DFT results

Task: estimate the r2SCAN+rVV10 result for KAuPuSe3 in Cmcm.
Answer: net magnetization 0.00 μB/atom

Q: What does r²SCAN give for Zr2V2GeSi in P4mm?
A: The net magnetization is 0.00 μB/atom.

Task: estimate the r²SCAN result for orthorhombic V2Rh5Ga in Pbam.
Answer: net magnetization 0.00 μB/atom

Task: estimate the r²SCAN result for monoclinic Mn5S8 in C2/m.
Answer: net magnetization 0.69 μB/atom

Q: What does r2SCAN+U give for monoclinic Li3Mn2CrO6 in C2/m?
A: The net magnetization is 0.00 μB/atom.

Q: What does r²SCAN give for orthorhombic Ti8VSb2 in Immm?
A: The net magnetization is 0.00 μB/atom.

Q: What does r²SCAN give for monoclinic V5Se2S6 in C2/m?
A: The net magnetization is 0.69 μB/atom.

Task: estimate the r2SCAN+U result for orthorhombic Li2NpO4 in Pnma.
Answer: net magnetization 0.00 μB/atom

Q: What does r2SCAN+rVV10 give for Rb2Y2PuS6 in C2/m?
A: The net magnetization is 0.00 μB/atom.

Q: What does r²SCAN give for Ti2CuAl3 in R-3m?
A: The net magnetization is 0.30 μB/atom.

Q: What does r²SCAN give for rhombohedral Ti3MnCo4 in R-3m?
A: The net magnetization is 0.86 μB/atom.

Task: estimate the r2SCAN+U result for monoclinic CoV2O6·4H2O in C2/c.
Answer: net magnetization 0.14 μB/atom

Task: estimate the r²SCAN result for trigonal BiCrPoO6 in P-31c.
Answer: net magnetization 0.00 μB/atom

Task: estimate the r2SCAN+U result for orthorhombic RbFeCl3·2H2O in Pcca.
Answer: net magnetization 0.00 μB/atom

Q: What does r²SCAN give for MoCrPt6 in P4/mmm?
A: The net magnetization is 0.58 μB/atom.

Q: What does r²SCAN give for tetragonal MgPtTaO6 in P42nm?
A: The net magnetization is 0.11 μB/atom.